| Crystal | Theory | Remark | Activation energy from the adsorbed reactant [eV] |
|---|---|---|---|
| the reaction SiCl2CH2CHCH2* → SiClCH2CHCH2* + Cl* on Si-terminated CoSi2(111) | r2SCAN+rVV10//rev-vdW-DF2 | the same calculation in rev-vdW-DF2 missed its lab check | 0.48 |